Relaxed structures from a DFT study of the reaction N2H4 → NHNH2* + H* (dissociative adsorption) on bare GaAs(110)

They can include metastable forms and reference structures, such as a clean host or a free molecule. Learned potentials proposed many of the starting structures, and made any amorphous part.

A slab (As30Ga30H4N2), relaxed in r2SCAN+rVV10 with the first 24 atoms held:
66
Lattice="11.9803 0 0 0 11.2952 0 0 0 25" pbc="T T F"
As 1.997 1.584 6
As 5.99 1.583 6.001
As 9.984 1.584 6
As 1.997 7.231 6
As 5.99 7.231 6
As 9.984 7.231 6
Ga 0 0.397 6.671
Ga 3.993 0.396 6.671
Ga 7.987 0.396 6.671
Ga 0 6.044 6.671
Ga 3.993 6.044 6.671
Ga 7.987 6.044 6.671
Ga 1.996 2.787 8.159
Ga 5.99 2.787 8.159
Ga 9.984 2.787 8.159
As 0 4.211 8.239
As 3.993 4.21 8.239
As 7.987 4.21 8.239
Ga 1.997 8.434 8.158
Ga 5.99 8.434 8.159
Ga 9.984 8.434 8.158
As 0 9.858 8.238
As 3.993 9.858 8.238
As 7.987 9.858 8.238
As 1.995 1.421 10.224
As 5.992 1.421 10.224
As 9.983 1.431 10.232
Ga 0 5.649 10.235
Ga 7.986 5.649 10.234
Ga 3.993 5.655 10.224
As 1.995 7.085 10.235
As 5.991 7.084 10.235
As 9.984 7.085 10.236
Ga 3.993 11.283 10.236
Ga 7.989 11.288 10.234
Ga 11.977 11.288 10.234
As 0.004 4.214 12.231
As 3.993 4.229 12.191
As 7.983 4.214 12.23
As 3.994 9.844 12.234
As 0.01 9.86 12.233
As 7.976 9.86 12.233
Ga 2.013 2.8 12.268
Ga 5.974 2.8 12.268
Ga 9.984 2.798 12.293
Ga 1.999 8.414 12.327
Ga 5.988 8.413 12.328
Ga 9.984 8.447 12.307
Ga 3.993 0.39 13.782
Ga 8.001 0.404 13.791
Ga 11.966 0.404 13.791
Ga 0.004 6.052 13.802
Ga 7.982 6.052 13.802
Ga 3.992 5.845 14.007
As 2 1.588 14.435
As 5.987 1.589 14.436
As 9.983 1.606 14.467
As 2.007 7.214 14.465
As 5.98 7.212 14.465
As 9.983 7.235 14.46
H 3.186 3.908 15.596
H 4.797 3.913 15.602
N 3.99 4.542 15.632
H 3.183 5.791 16.941
N 3.984 5.161 16.953
H 4.791 5.784 16.954

A slab (As30Ga30H4N2), relaxed in r2SCAN+rVV10 with the first 24 atoms held:
66
Lattice="11.9803 0 0 0 11.2952 0 0 0 25" pbc="T T F"
As 1.997 1.584 6
As 5.99 1.583 6.001
As 9.984 1.584 6
As 1.997 7.231 6
As 5.99 7.231 6
As 9.984 7.231 6
Ga 0 0.397 6.671
Ga 3.993 0.396 6.671
Ga 7.987 0.396 6.671
Ga 0 6.044 6.671
Ga 3.993 6.044 6.671
Ga 7.987 6.044 6.671
Ga 1.996 2.787 8.159
Ga 5.99 2.787 8.159
Ga 9.984 2.787 8.159
As 0 4.211 8.239
As 3.993 4.21 8.239
As 7.987 4.21 8.239
Ga 1.997 8.434 8.158
Ga 5.99 8.434 8.159
Ga 9.984 8.434 8.158
As 0 9.858 8.238
As 3.993 9.858 8.238
As 7.987 9.858 8.238
As 1.996 1.423 10.225
As 5.991 1.422 10.224
As 9.985 1.432 10.233
Ga 0.001 5.647 10.235
Ga 7.987 5.648 10.234
Ga 3.992 5.655 10.225
As 1.994 7.084 10.233
As 5.992 7.083 10.235
As 9.984 7.083 10.235
Ga 3.992 11.283 10.236
Ga 7.99 11.29 10.233
Ga 11.979 11.289 10.234
As 0.006 4.217 12.235
As 3.991 4.238 12.199
As 7.983 4.213 12.232
As 3.988 9.838 12.228
As 0.012 9.856 12.229
As 7.977 9.857 12.228
Ga 2.014 2.802 12.271
Ga 5.971 2.803 12.266
Ga 9.986 2.8 12.294
Ga 1.996 8.401 12.332
Ga 5.986 8.415 12.323
Ga 9.985 8.445 12.306
Ga 3.988 0.381 13.777
Ga 8.009 0.398 13.786
Ga 11.968 0.398 13.787
Ga 0.014 6.057 13.808
Ga 7.988 6.053 13.801
Ga 3.99 5.857 14.021
As 2 1.583 14.435
As 5.988 1.573 14.427
As 9.987 1.602 14.467
As 2.01 7.221 14.479
As 5.987 7.219 14.462
As 9.987 7.236 14.459
H 4.808 3.782 15.356
H 3.197 3.952 15.609
N 4.078 4.469 15.587
H 4.937 5.832 16.746
N 4.269 5.077 16.877
H 4.695 4.396 17.499

A slab (As30Ga30H4N2), relaxed in r2SCAN+rVV10 with the first 24 atoms held:
66
Lattice="11.9803 0 0 0 11.2952 0 0 0 25" pbc="T T F"
As 1.997 1.584 6
As 5.99 1.583 6.001
As 9.984 1.584 6
As 1.997 7.231 6
As 5.99 7.231 6
As 9.984 7.231 6
Ga 0 0.397 6.671
Ga 3.993 0.396 6.671
Ga 7.987 0.396 6.671
Ga 0 6.044 6.671
Ga 3.993 6.044 6.671
Ga 7.987 6.044 6.671
Ga 1.996 2.787 8.159
Ga 5.99 2.787 8.159
Ga 9.984 2.787 8.159
As 0 4.211 8.239
As 3.993 4.21 8.239
As 7.987 4.21 8.239
Ga 1.997 8.434 8.158
Ga 5.99 8.434 8.159
Ga 9.984 8.434 8.158
As 0 9.858 8.238
As 3.993 9.858 8.238
As 7.987 9.858 8.238
Ga 7.995 0.006 10.227
As 1.998 1.428 10.225
As 5.991 1.428 10.228
As 9.99 1.437 10.232
Ga 0 5.645 10.238
Ga 3.988 5.642 10.241
Ga 7.984 5.642 10.234
As 1.995 7.078 10.233
As 5.989 7.075 10.226
As 9.979 7.077 10.231
Ga 0.002 11.29 10.232
Ga 3.993 11.288 10.232
As 0.005 4.217 12.243
As 3.987 4.243 12.239
As 7.98 4.214 12.238
As 0.009 9.836 12.211
As 3.992 9.832 12.213
As 7.984 9.87 12.217
Ga 2.009 2.798 12.278
Ga 5.964 2.806 12.277
Ga 9.983 2.801 12.298
Ga 2.003 8.393 12.333
Ga 6.001 8.429 12.291
Ga 9.981 8.44 12.297
Ga 3.981 0.366 13.767
Ga 7.989 0.401 13.79
Ga 11.937 0.369 13.766
Ga 0.024 6.056 13.818
Ga 7.999 6.069 13.791
Ga 4.018 5.891 14.045
As 1.971 1.533 14.412
As 5.965 1.573 14.436
As 6.014 7.263 14.433
As 9.977 1.593 14.465
As 2.017 7.225 14.489
As 9.998 7.244 14.458
H 4.939 3.909 15.47
H 2.544 3.764 15.715
N 4.309 4.677 15.741
N 3.127 4.213 16.421
H 4.816 5.276 16.387
H 3.399 3.464 17.054

A slab (As30Ga30H4N2), relaxed in r2SCAN+rVV10 with the first 24 atoms held:
66
Lattice="11.9803 0 0 0 11.2952 0 0 0 25" pbc="T T F"
As 1.997 1.584 6
As 5.99 1.583 6.001
As 9.984 1.584 6
As 1.997 7.231 6
As 5.99 7.231 6
As 9.984 7.231 6
Ga 0 0.397 6.671
Ga 3.993 0.396 6.671
Ga 7.987 0.396 6.671
Ga 0 6.044 6.671
Ga 3.993 6.044 6.671
Ga 7.987 6.044 6.671
Ga 1.996 2.787 8.159
Ga 5.99 2.787 8.159
Ga 9.984 2.787 8.159
As 0 4.211 8.239
As 3.993 4.21 8.238
As 7.987 4.21 8.238
Ga 1.997 8.434 8.158
Ga 5.99 8.434 8.159
Ga 9.984 8.434 8.158
As 0 9.858 8.238
As 3.994 9.858 8.238
As 7.987 9.858 8.238
As 1.996 1.421 10.224
As 5.991 1.423 10.225
As 9.983 1.431 10.233
Ga 0 5.648 10.235
Ga 7.986 5.647 10.234
Ga 3.995 5.654 10.225
As 1.996 7.083 10.234
As 5.992 7.084 10.233
As 9.983 7.083 10.234
Ga 3.995 11.284 10.235
Ga 7.989 11.288 10.234
Ga 11.977 11.29 10.233
As 0.004 4.212 12.232
As 3.996 4.239 12.2
As 7.981 4.216 12.235
As 3.999 9.838 12.228
As 0.01 9.857 12.228
As 7.976 9.856 12.229
Ga 2.017 2.803 12.266
Ga 5.973 2.802 12.271
Ga 9.982 2.799 12.293
Ga 2.002 8.415 12.322
Ga 5.991 8.401 12.333
Ga 9.983 8.445 12.305
Ga 4 0.381 13.776
Ga 8 0.398 13.787
Ga 11.958 0.398 13.786
Ga 7.972 6.056 13.807
Ga 11.978 6.053 13.8
Ga 3.996 5.857 14.022
As 2 1.573 14.427
As 5.988 1.583 14.436
As 9.981 1.602 14.466
As 1.999 7.218 14.461
As 5.978 7.221 14.479
As 9.98 7.236 14.459
H 3.197 3.764 15.343
H 4.802 3.964 15.615
N 3.912 4.464 15.585
H 3.005 5.8 16.741
N 3.691 5.061 16.875
H 3.277 4.367 17.489

A slab (As30Ga30H4N2), relaxed in r2SCAN+rVV10 with the first 24 atoms held:
66
Lattice="11.9803 0 0 0 11.2952 0 0 0 25" pbc="T T F"
As 1.997 1.584 6
As 5.99 1.583 6.001
As 9.984 1.584 6
As 1.997 7.231 6
As 5.99 7.231 6
As 9.984 7.231 6
Ga 0 0.397 6.671
Ga 3.993 0.396 6.671
Ga 7.987 0.396 6.671
Ga 0 6.044 6.671
Ga 3.993 6.044 6.671
Ga 7.987 6.044 6.671
Ga 1.996 2.787 8.159
Ga 5.99 2.787 8.159
Ga 9.984 2.787 8.159
As 0 4.211 8.239
As 3.993 4.21 8.239
As 7.987 4.21 8.239
Ga 1.997 8.434 8.158
Ga 5.99 8.434 8.159
Ga 9.984 8.434 8.158
As 0 9.858 8.238
As 3.993 9.858 8.238
As 7.987 9.858 8.238
Ga -0.001 0.002 10.238
Ga 3.994 0.01 10.226
As 1.996 1.442 10.24
As 5.998 1.434 10.23
As 9.978 1.433 10.23
Ga 7.98 5.634 10.25
Ga 11.969 5.643 10.229
As 2.001 7.052 10.203
As 5.989 7.073 10.219
As 9.978 7.073 10.236
Ga 7.991 11.29 10.229
Ga 4.009 5.626 10.25
As 11.974 4.181 12.209
Ga 2.009 8.461 12.202
As 7.978 9.839 12.205
As 4.009 9.851 12.208
As 11.979 9.852 12.238
Ga 2.052 2.812 12.309
Ga 5.959 2.804 12.29
Ga 9.954 2.787 12.299
As 7.968 4.233 12.273
As 4.009 4.277 12.269
Ga 5.986 8.391 12.301
Ga 9.978 8.426 12.306
Ga 0.003 0.41 13.787
Ga 3.987 0.381 13.777
Ga 7.997 0.369 13.769
Ga 11.824 5.968 13.795
Ga 7.942 6.059 13.884
As 2.056 6.915 14.135
Ga 4.285 5.662 14.313
As 5.994 1.543 14.426
As 2.006 1.583 14.461
As 9.977 1.577 14.456
As 6.02 7.339 14.481
As 9.962 7.256 14.507
H 1.851 7.886 15.275
N 4.316 4.687 15.902
H 3.766 3.834 15.957
H 5.991 3.572 16.164
N 5.652 4.507 16.382
H 5.654 4.622 17.39

A slab (As30Ga30H4N2), relaxed in r2SCAN+rVV10 with the first 24 atoms held:
66
Lattice="11.9803 0 0 0 11.2952 0 0 0 25" pbc="T T F"
As 1.997 1.584 6
As 5.99 1.583 6.001
As 9.984 1.584 6
As 1.997 7.231 6
As 5.99 7.231 6
As 9.984 7.231 6
Ga 0 0.397 6.671
Ga 3.993 0.396 6.671
Ga 7.987 0.396 6.671
Ga 0 6.044 6.671
Ga 3.993 6.044 6.671
Ga 7.987 6.044 6.671
Ga 1.996 2.787 8.159
Ga 5.99 2.787 8.159
Ga 9.984 2.787 8.159
As 0 4.211 8.239
As 3.993 4.21 8.239
As 7.987 4.21 8.239
Ga 1.997 8.434 8.158
Ga 5.99 8.434 8.159
Ga 9.984 8.434 8.158
As 0 9.858 8.238
As 3.993 9.858 8.238
As 7.987 9.858 8.238
Ga 4.012 0.017 10.219
Ga 11.967 0.02 10.218
As 1.999 1.435 10.235
As 6.004 1.443 10.233
As 9.965 1.434 10.228
Ga 7.981 5.633 10.243
Ga 11.973 5.642 10.239
As 2.004 7.058 10.196
As 5.99 7.068 10.228
As 9.978 7.07 10.236
Ga 7.982 11.274 10.244
Ga 4.009 5.621 10.26
Ga 2.01 8.543 12.138
As 0.005 4.179 12.223
As 7.968 9.828 12.24
As 4.044 9.861 12.198
As 11.954 9.868 12.198
Ga 2.052 2.798 12.305
Ga 5.954 2.811 12.298
Ga 9.967 2.784 12.298
As 7.975 4.218 12.253
As 3.996 4.274 12.287
Ga 5.987 8.351 12.338
Ga 9.976 8.416 12.309
Ga 4.022 0.378 13.776
Ga 7.983 0.384 13.788
Ga 11.964 0.393 13.77
Ga 7.954 6.043 13.848
Ga 11.857 5.952 13.835
As 2.012 7.052 14.047
Ga 4.083 5.696 14.334
As 2.006 1.522 14.433
As 5.993 1.586 14.458
As 9.979 1.578 14.459
As 5.984 7.229 14.519
As 9.959 7.237 14.506
H 1.818 7.969 15.23
H 1.946 3.654 15.883
N 3.587 4.853 15.937
N 2.184 4.619 16.107
H 4.134 4.039 16.205
H 1.952 4.783 17.082

A slab (As30Ga30H4N2), relaxed in r2SCAN+rVV10 with the first 24 atoms held:
66
Lattice="11.9803 0 0 0 11.2952 0 0 0 25" pbc="T T F"
As 1.997 1.584 6
As 5.99 1.583 6.001
As 9.984 1.584 6
As 1.997 7.231 6
As 5.99 7.231 6
As 9.984 7.231 6
Ga 0 0.397 6.671
Ga 3.993 0.396 6.671
Ga 7.987 0.396 6.671
Ga 0 6.044 6.671
Ga 3.993 6.044 6.671
Ga 7.987 6.044 6.671
Ga 1.996 2.787 8.159
Ga 5.99 2.787 8.159
Ga 9.984 2.787 8.159
As 0 4.211 8.239
As 3.993 4.21 8.238
As 7.987 4.21 8.238
Ga 1.997 8.434 8.158
Ga 5.99 8.434 8.159
Ga 9.984 8.434 8.158
As 0 9.858 8.238
As 3.994 9.858 8.238
As 7.987 9.858 8.238
Ga 4.045 0.035 10.198
Ga 11.928 0.037 10.196
As 1.997 1.4 10.208
As 6.028 1.45 10.239
As 9.944 1.451 10.239
Ga 11.966 5.64 10.248
As 2.002 7.056 10.175
As 5.994 7.072 10.248
As 9.977 7.07 10.249
Ga 4.016 5.628 10.256
Ga 7.984 5.629 10.252
Ga 7.984 11.238 10.279
Ga 1.992 8.684 11.986
Ga 2.025 2.769 12.244
As 0.037 4.209 12.231
As 4.072 9.892 12.173
As 11.896 9.891 12.166
Ga 5.97 2.818 12.307
Ga 9.994 2.813 12.311
As 3.973 4.239 12.256
As 7.986 4.223 12.271
As 7.975 9.766 12.297
Ga 5.962 8.302 12.404
Ga 9.993 8.324 12.388
Ga 4.031 0.39 13.769
Ga 7.985 0.37 13.795
Ga 11.954 0.387 13.759
Ga 7.965 5.996 13.937
As 2.01 7.291 13.9
Ga 0.125 5.797 14.078
Ga 3.827 5.709 14.242
As 1.998 1.517 14.404
As 6 1.587 14.465
As 9.981 1.577 14.462
As 5.888 7.097 14.576
As 10.053 7.11 14.567
H 1.938 8.142 15.142
H 1.161 3.696 15.313
N 1.336 4.685 15.539
N 2.786 4.871 15.664
H 3.147 3.964 15.95
H 0.942 4.85 16.462
